First-principles data

Calculations on Ti2GaSi (No. 194) with PET-OMAD-S (machine-learned potential) yield a volume of 16.5 Å³/atom.
With evGW0@PBEsol, we obtain for rhombohedral perovskite BiAlO3 (remark: doubtful: the step to a band edge, which was taken from another method's bands, may not hold here) a computed band gap of 3.99 eV.